Computed values

When Na3AlSe3 [No. 14] is calculated with r²SCAN+rVV10, the valence-band separation Ev1 − Ev2 is 0.00 eV.

When Cs2Ga6Ge3Te14 [P-3m1] is calculated with r²SCAN+rVV10, the valence-band separation Ev1 − Ev2 is 0.51 eV.

We ran r²SCAN+rVV10 on Na4PoSe [No. 123] and found that its valence-band separation Ev1 − Ev2 is 0.00 eV.

We ran DFT-r2SCAN on Sb2O5 [No. 55] and found that its valence-band separation Ev1 − Ev2 is 0.19 eV.

When Li5TiP3 [C2/c] is calculated with DFT-r2SCAN, the valence-band separation Ev1 − Ev2 is 0.02 eV.

We ran r²SCAN+rVV10 on Ba2MgIn2P4 [No. 12] and found that its valence-band separation Ev1 − Ev2 is 1.12 eV.

We ran r²SCAN+rVV10 on (NH4)2PO2NH2S [P-1] and found that its valence-band separation Ev1 − Ev2 is 0.08 eV.

We ran DFT-r2SCAN on Na2H4Te2O7 [P-1] and found that its valence-band separation Ev1 − Ev2 is 0.07 eV.